Compound	Space group	Case	Theory	Remark	Defect formation energy [eV]
NbPd14Al	P4/mmm	neutral Nb-on-Pd antisite (site 1 of 5), 32-atom cell, from the pure elements	HSE	doubtful: it includes the strain energy of another functional's geometry	-2.69
Nb13Au3	#38	neutral Au-on-Nb antisite defect (site 2 of 7), 32-atom supercell, Nb-rich conditions	MS1	doubtful: it includes the strain energy of another functional's geometry	0.40
La6NSe3S2	#12	neutral S self-interstitial, 36-atom host supercell, chemical potentials taken from the elemental phases	PET-OMAD-S (machine-learned potential)	-	-2.20
Hf4BC3	#221	neutral Hf self-interstitial, 32-atom host supercell, chemical potentials taken from the elemental phases	AM05	doubtful: it includes the strain energy of another functional's geometry	7.50
ordered Hf2.5Ti2.5Ge3	#38	neutral Ge vacancy defect (site 3 of 4), 32-atom host supercell, chemical potentials taken from the elemental phases	r2SCAN+SOC	doubtful: it includes the strain energy of another functional's geometry	4.23
CaMnIn5	#123	neutral In vacancy defect (11-fold site), 28-atom host supercell, chemical potentials taken from the elemental phases	GGA-PBEsol	-	1.49
Sn2Ge5Se2Te5	#8	neutral Te vacancy defect (site 1 of 5), 42-atom host supercell, chemical potentials taken from the elemental phases	r2SCAN+SOC	doubtful: it includes the strain energy of another functional's geometry	2.22
TlCr5S8	#12	neutral Cr vacancy defect (site 1 of 3), 28-atom host supercell, chemical potentials taken from the elemental phases	r2SCAN+rVV10	not the ground state; doubtful: it includes the strain energy of another functional's geometry	4.59
Ti3Ta4SiC4	#156	neutral Ti vacancy defect (site 2 of 3), 48-atom host supercell, chemical potentials taken from the elemental phases	HSE	doubtful: it includes the strain energy of another functional's geometry	4.76
Ba2S	#129	neutral Ba vacancy defect (5-fold site), 24-atom supercell, S-rich conditions	DFT-LDA	doubtful: it includes the strain energy of another functional's geometry	0.35
In2Ga4PAs5	#8	neutral As vacancy defect (site 3 of 5), 36-atom host supercell, chemical potentials taken from the elemental phases	HSE	doubtful: it includes the strain energy of another functional's geometry	4.06
hexagonal LiCdBO3	-	neutral Li-on-Cd antisite defect, 36-atom host supercell, chemical potentials taken from the elemental phases	MACE-MPA-0 (machine-learned potential)	-	-0.65
Bi4Sb2SeTe8	#156	neutral Te vacancy defect (site 2 of 8), 45-atom host supercell, chemical potentials taken from the elemental phases	rVV10	-	1.70
ZrTaIr6	#123	neutral Zr-on-Ta antisite defect, 32-atom host supercell, chemical potentials taken from the elemental phases	PET-OMAD-S (machine-learned potential)	-	-0.14
Ga4Al3N3P4	Cm	neutral N vacancy (next to 1 Al and 3 Ga), 42-atom cell, from the pure elements	GGA-PBEsol	-	2.70
ordered Mg2.5Zn0.5Ag	#55	neutral Mg vacancy defect (next to 4 Ag, 8 Mg and 2 Zn), 32-atom host supercell, chemical potentials taken from the elemental phases	r²SCAN	-	0.55
Zr4PtSi	#124	neutral Pt-on-Zr antisite defect, 24-atom host supercell, chemical potentials taken from the elemental phases	PET-MAD-S 1.6 (machine-learned potential)	-	-0.35
In3Al3PAs5	#146	neutral In vacancy defect, 24-atom host supercell, chemical potentials taken from the elemental phases	MACE-MPA-0 (machine-learned potential)	-	2.93
Au2Cu3Zn3	Pmmm	neutral C interstitial, 32-atom cell, from the pure elements	N12	doubtful: it includes the strain energy of another functional's geometry	2.90
ordered In0.5Ga0.5As0.25Sb0.75	#38	neutral As vacancy defect, 32-atom host supercell, chemical potentials taken from the elemental phases	r2SCAN-L	doubtful: it includes the strain energy of another functional's geometry	2.39
ordered AlP0.6As0.4	#5	neutral As vacancy defect, 30-atom host supercell, chemical potentials taken from the elemental phases	GGA-PBEsol	-	4.00
Rb2Ni3S4	#69	neutral S-on-Ni antisite defect (site 2 of 2), 36-atom host supercell, chemical potentials taken from the elemental phases	GGA-PBEsol	-	2.01
Co2NiCu5	#25	neutral Cu-on-Co antisite defect (site 2 of 2), 32-atom host supercell, chemical potentials taken from the elemental phases	PET-OMat-S (machine-learned potential)	-	-0.03
Sc10Ge3Te3	#189	neutral Sc vacancy defect (next to 2 Ge, 10 Sc and 3 Te), 32-atom host supercell, chemical potentials taken from the elemental phases	HSE	doubtful: it includes the strain energy of another functional's geometry	1.70
InCuHfSe3	#63	neutral Cu-on-Hf antisite defect, 36-atom host supercell, chemical potentials taken from the elemental phases	r2SCAN+rVV10	-	4.84
ScGaAlN3	#186	neutral Sc-on-Ga antisite defect, 36-atom host supercell, chemical potentials taken from the elemental phases	GGA-PBEsol	-	-2.35
SrMgAl3	#119	neutral Mg vacancy defect, 45-atom host supercell, chemical potentials taken from the elemental phases	r²SCAN	-	1.15
Rb2TeO2F4	#87	neutral F vacancy defect, 36-atom host supercell, chemical potentials taken from the elemental phases	GGA-PBEsol	-	3.82
Ca2NiC2	#164	neutral C vacancy defect, 30-atom host supercell, chemical potentials taken from the elemental phases	HSE	doubtful: it includes the strain energy of another functional's geometry	1.81
Ba3Rh7B2	#12	neutral B vacancy defect, 36-atom host supercell, chemical potentials taken from the elemental phases	GGA-PBEsol	-	2.65
YC3O6H3	#160	neutral H vacancy defect, 26-atom host supercell, chemical potentials taken from the elemental phases	HSE	-	2.05
ScBiO3	#148	neutral Bi vacancy defect, 30-atom host supercell, chemical potentials taken from the elemental phases	PET-OMat-S+D3(BJ) (machine-learned potential)	-	4.38